DFT results

With r²SCAN+rVV10, we obtain for a (2-1-13) slab of ordered Hg<sub>0.25</sub>Cd<sub>0.75</sub>Te<sub>2</sub> [R-3] (remark: perhaps lowered by a distortion) a surface energy γ of 0.38 J/m².
With r²SCAN, we obtain for MnSiTe<sub>3</sub> [P-31m] an E(lowest non-FM order) − E(FM) of 26 meV per magnetic atom.
With BEEF-vdW against the same mixture, we obtain for Bi2S [P-3m1] (compare: mixture) (remark: relaxed again to a c axis 7% longer than its try's) a BEEF-vdW decomposition energy ΔE<sub>d</sub> (compound minus competing-phase mixture) of 40 meV atom⁻¹.
Calculations on Ta<sub>2</sub>HfBi<sub>2</sub>Sr<sub>2</sub>O<sub>12</sub> [Pc] with r²SCAN+rVV10 yield a theoretical density of 8.51 g/cm³, a formation energy ΔE<sub>cp</sub> relative to the most competing phases of 8 meV atom⁻¹ and a cohesive energy E<sub>c</sub> of 6.43 eV per atom.